Crystal  Symmetry  Case  Method  Remark  ⁶⁷Zn HFC tensor eigenvalue of least magnitude [MHz]  Middle ⁶⁷Zn A-tensor principal value (ordered by magnitude) [MHz]  ⁶⁷Zn A-tensor principal value (largest by magnitude) [MHz]
wurtzite OZn  P6₃mc  oxygen divacancy, charge +1, spin 1/2, about C1 symmetry, nucleus: Zn with 3 O at 1.93 Å, 3.3 Å from the atom with the most spin  hybrid DFT (HSE06)  this charge is never the stable one; the isotropic part lacks core polarization  60.1  60.2  77.0